Computed values

Crystal & Space group & Theory & Bulk modulus [GPa] \\
\hline
trigonal C$_2$Sb$_2$Ti$_3$V & P3m1 & PET-OMAD-S (machine-learned potential) & 150 \\
cubic FeW$_3$ & Fm-3m & EAM (force field) & 253 \\
orthorhombic Al$_2$InP$_2$Sb & Imm2 & DFT (PBEsol) & 68 \\
orthorhombic GaN$_4$PZn$_2$ & Pmn2$_1$ & DFT (PBEsol) & 193 \\
orthorhombic Co$_2$Ni$_2$TaZr & Imm2 & PET-OMat-S (machine-learned potential) & 190 \\
MgAg2SiSSe3 & Cm & SevenNet-0+D3(BJ) (machine-learned potential) & 49 \\
L12 Ni$_3$Sn & - & DFT (PBEsol) & 189 \\
orthorhombic MgNiSi & Pnma & MACE-MPA-0 (machine-learned potential) & 106 \\
orthorhombic CaO$_3$Pd & Cmcm & r2SCAN meta-GGA & 162 \\
Ca2WO5 & C2 & MACE-MPA-0 (machine-learned potential) & 80 \\
Cd4SeSTe2 & I-4 & r2SCAN meta-GGA & 48 \\
Ca5Bi2O2 & P4/mmm & DFT-LDA & 64 \\
tetragonal Cr$_3$Ti$_2$W & P4/mmm & r2SCAN meta-GGA & 155 \\
monoclinic SSc$_5$Se$_3$Si & Cm & DFT (PBEsol) & 91 \\
Sc6TeSSe & Cm & PET-MAD-S 1.6 (machine-learned potential) & 71 \\
rhombohedral LiNa$_2$Rh$_3$S$_6$ & R-3 & PET-OMat-S (machine-learned potential) & 68 \\
rhombohedral Al$_5$P$_2$Sb$_3$ & R3m & PET-OMat-S+D3(BJ) (machine-learned potential) & 62 \\
Rb2In2As2O & C2/m & DFT (PBEsol) & 28 \\
orthorhombic AuK$_2$O$_2$Rb$_3$Te & Pmm2 & r2SCAN meta-GGA & 23 \\
rhombohedral IrKS$_2$ & R-3m & DFT (PBEsol) & 77 \\
monoclinic InPd$_2$Sb & P2$_1$/c & SevenNet-l3i5 (machine-learned potential) & 96 \\
Ti3Cu2 & I4/mmm & EAM (force field) & 107 \\
trigonal BaInSrZn$_6$ & P3m1 & SevenNet-l3i5 (machine-learned potential) & 37 \\
Sn2TeSe6 & C2/m & rVV10 & 32 \\
tetragonal LaPd$_4$Sn$_6$ & I-42m & DFT (PBEsol) & 94 \\
monoclinic BaBiClSr & Cm & r2SCAN meta-GGA & 22 \\
monoclinic N$_5$Nb$_4$Ta & Cm & MACE-MPA-0 (machine-learned potential) & 406 \\
tetragonal BaO$_6$Sc$_2$Sr$_2$ & I4/mmm & DFT (PBEsol) & 108 \\
monoclinic Na$_2$S$_4$SbSc & P2/m & r2SCAN meta-GGA & 52 \\
TaNbVN3 & P3m1 & DFT (PBEsol) & 346 \\
cubic NiY$_2$Zn & Fm-3m & DFT (PBEsol) & 80 \\
tetragonal Cs$_2$CuI$_6$Mn & I4/mmm & DFT (PBEsol) & 13 \\